| Crystal | Symmetry | Case | Functional | Remark | Result |
|---|---|---|---|---|---|
| rhombohedral lead cadmium tin selenide (Pb2CdSnSe4) | R3m | (11-20) surface, 6.3 Å thin film | hybrid DFT (HSE06) | - | avg. NN distance r_NN 2.696 Å; slab thickness d between the centres of the outermost atoms 4.437 Å; smallest interatomic separation 2.496 Å |
| TaP | I41md | neutral P interstitial, 36-atom cell, P-rich | OFR2 | doubtful: it includes the strain energy of another functional's geometry | ΔE_f 4.36 eV |
| orthorhombic yttrium scandium indium nitride (Y2ScInN4) | Pmm2 | point defect In_i^×, 32-atom cell, chemical potentials of the pure elements | vdW-DF3-opt2 | doubtful: it includes the strain energy of another functional's geometry | ΔE_f 8.51 eV |
| Ru5Ir6Co | Immm | (001) surface, 5.7 Å film | DFT (r2SCAN) | doubtful | surface energy σ 3.30 J m-2 |
| Sr5Cu2O8 | I4/mmm | neutral N interstitial, 45-atom cell | r2SCAN+D4 | - | total magnetic moment per cell 1 μB; largest single-site spin moment (m_max) 0.499 μB |
| (11-20)-oriented rhombohedral MgCdSTe surface | R3m | 10.8 Å thin film | HISS+SOC | - | calculated bandgap energy 2.42 eV |
| HfTaV2Ge2 | P4mm | - | v2-sregTM | - | average DOS within approximately ±0.4 eV of the Fermi level 0.462 states/eV per atom |
| monoclinic tin bismuth selenide (SnBiSe3) | P2_1/m | (010) surface, 4.0 Å thin film | MS1 | - | ionization potential (IP) 4.64 eV |
| cubic YRuZn4 intermetallic | F-43m | point defect v_Y^×, 24-atom cell, chemical potentials of the pure elements | hybrid DFT (HSE06) | doubtful: it includes the strain energy of another functional's geometry | ΔE_f 4.89 eV |
| TiPtSe3Te | Cm | - | r2SCAN+D3(BJ) | - | lattice parameter along the a axis 13.95 Å; lattice parameter b 3.646 Å; unit cell dimension c 6.144 Å; mass density 7.188 g/cm3; avg. NN distance r_NN 2.504 Å; average nearest-neighbor distance around Ti (CN = 8) 2.753 Å |
| SnSi6C4Ge3 | Cm | - | DFT (r2SCAN) | - | average DOS within approximately ±0.4 eV of the Fermi level 0.131 states/eV per atom |
| tetragonal TiNi2Cu intermetallic | P4/mmm | (110) surface, 10.7 Å thin film | MACE-MPA-0 (machine-learned potential) | - | surface energy σ 1.67 J m-2 |
| tetragonal ScRhGaAl4 intermetallic | P4/mmm | point defect v_Al^×, 28-atom cell, chemical potentials of the pure elements | PET-OMAD-S (machine-learned potential) | - | ΔE_f 1.67 eV |
| tetragonal Cd4Zr3ScBi4 intermetallic | I-42m | - | BEEF-vdW | - | average DOS within approximately ±0.4 eV of the Fermi level 0.602 states/eV per atom; excess enthalpy over a mechanical mixture of P4/nmm CdScBi and P4/nmm CdZrBi 16.05 meV/atom |
| Ca2NiCuSn4 | Amm2 | - | DFT (LDA) | doubtful: it includes the strain energy of another functional's geometry | E_form -0.40 eV atom⁻¹ |
| tetragonal strontium magnesium germanide (SrMg4Ge3) | P4/mmm | - | SCAN+rVV10 | - | average DOS within approximately ±0.4 eV of the Fermi level 0.150 states/eV per atom |